clean (100)-oriented TiN surface, surface Ti atom (bonded to 5 N, and to C of the adsorbate; 0.1 Å above the adsorbate-free surface's top heavy atom) beside intact adsorbed Mo(CO)6, adsorption density 0.86 nm⁻² by r²SCAN+rVV10 -> shortest Ti–N bond length 2.15 Å, longest Ti–N bond length 2.21 Å, Ti(surface)-C(adsorbate) bond distance 2.12 Å